CaZn₂In (Fm3̄m) by WC => density of states N(E) averaged over approximately E_F ± 0.2 eV 0.321 states/eV per atom
CaMgAu2Sn (I-4m2) by WC => density of states N(E) averaged over approximately E_F ± 0.2 eV 0.537 states/eV per atom
Ti₄IrAg (P4/mmm) by DFT (PBEsol) => density of states N(E) averaged over approximately E_F ± 0.2 eV 0.533 states/eV per atom, Voigt–Reuss–Hill shear modulus 73.00 GPa, modulus of elasticity (Hill average) 188.8 GPa, elastic constant C11 267.6 GPa, elastic constant C12 91.19 GPa, elastic constant C13 122.5 GPa
rhombohedral Ni₃C, -1% uniaxial strain along [11-20] by HSEsol => density of states N(E) averaged over approximately E_F ± 0.2 eV 0.362 states/eV per atom, E_strain 0.378 meV per atom, axial stress under uniaxial loading (tensile positive) -1.511 GPa